Calculated properties

When the (001) surface of Ta6WMo5 (Immm) (20.3 Å film) is calculated with BEEF-vdW (remark: doubtful: it includes the strain energy of another functional's geometry), the γ$_{surf}$ is 2.8 J/m². We ran vdW-DF3-opt1 on the TaNbN(010) surface (P2$_{1}$/m) (9.3 Å thick layer) and found that its γ$_{surf}$ is 3.0 J/m². We ran PET-OMAD-S+D3(BJ) (machine-learned potential) on the Zn$_{3}$S$_{2}$Te(11$\bar{2}$0) surface (P3m1) (4.0 Å thick layer) and found that its γ$_{surf}$ is 0.5 J/m². We ran HSEsol on the (001) surface of Ti4NiAl7 (Immm) (6.0 Å film) (remark: doubtful: it includes the strain energy of another functional's geometry) and found that its γ$_{surf}$ is 2.1 J/m². When the SrScAs(100) surface (P4/nmm) (14.9 Å thick layer) is calculated with r2SCAN, the γ$_{surf}$ is 0.8 J/m². We ran MS1 on the Ti$_{2}$ZnAl(110) surface (P4/mmm) (7.9 Å thick layer) (remark: doubtful: it includes the strain energy of another functional's geometry) and found that its γ$_{surf}$ is 1.8 J/m². We ran LDA on the ZrTiCoPd(110) surface (P4mm) (4.2 Å thick layer) (remark: doubtful: it includes the strain energy of another functional's geometry) and found that its γ$_{surf}$ is 2.1 J/m². We ran MACE-MPA-0 (machine-learned potential) on the (100) surface of YNi2SiP (I4mm) (3.9 Å film) and found that its γ$_{surf}$ is 1.5 J/m².